Computed values

| Crystal | Symmetry | Case | Theory | Remark | Result |
|---|---|---|---|---|---|
| TaNb2WC2 | P3m1 | P3m1 ordered phase, 40% dissimilar pairs | PBE | - | cell length a 3.114 Å; c-axis length 9.756 Å; ρ_calc 11.64 g/cm^3; average nearest-neighbor distance 2.170 Å |
| Rb2N2O3Se2S | Pm | - | r2SCAN | - | calculated Eg (direct) 1.359 eV |
| CsRbBi2F8 | P2/m | - | PBE0@PBE | doubtful: the k-points may have missed a band edge, or a crossing of bands | calculated band gap 6.86 eV |
| TiFe | Pm-3m | +2.4% biaxial strain in the (001) plane | PET-OMat-S (machine-learned potential) | - | energy relative to the unstrained structure 17.31 meV per atom; mean in-plane stress (negative in compression) 8.738 GPa |
| HfTa2C3 | I4/mmm | - | LDA | - | near-Fermi-level density of states (DOS, window half-width ≈ 0.4 eV) 0.287 states/eV per atom |
| Cd5S2SeTe2 | I-4m2 | - | HSE06+D3(BJ) | - | calculated Eg (direct) 1.226 eV |
| V2SSe3 | - | 2D sheet | r2SCAN | doubtful | effective mass of electrons 0.64 m0 |
| NaNdS2 | R-3m | +1% biaxial strain in the (0001) plane, other dimensions held | PBE | without LO-TO splitting | ω_max(Γ) 238 cm⁻¹ |
| Ti8CN7 | Cmmm | - | PBEsol | - | near-Fermi-level density of states (DOS, window half-width ≈ 0.4 eV) 0.387 states/eV per atom |
| ThTc2Si2 | I4/mmm | under biaxial strain of +0.8% in the (001) plane | SevenNet-l3i5 (machine-learned potential) | - | cell volume per atom 18.0 Å³/atom |
| WCr3O12 | Pmm2 | on the lattice of WRe3O12 | LDA | - | magnetic moment 0.00 μ_B/atom |
| Ni4Zn3Si3 | Pm | - | LDA | - | formation energy per atom -0.40 eV per atom |
| β-titanium | - | - | r2SCAN+D3(BJ)-ATM | - | near-Fermi-level density of states (DOS, window half-width ≈ 0.2 eV) 2.168 states/eV per atom; mean magnitude of the group velocity on the Fermi surface 3.081 10⁵ m/s |
| Pb5Sn5S6Te4 | Cm | - | PET-OMAD-S (machine-learned potential) | - | bulk modulus 38 GPa |
| WRuN2 | Cc | - | r2SCAN | - | near-Fermi-level density of states (DOS, window half-width ≈ 0.4 eV) 0.363 states/eV per atom |
| marcasite-type RuAs2 | Pnnm | +3% biaxial strain in the (001) plane, other dimensions held | r2SCAN | - | min. optical phonon freq. at Γ (imag. as negative) 124.2 cm⁻¹ |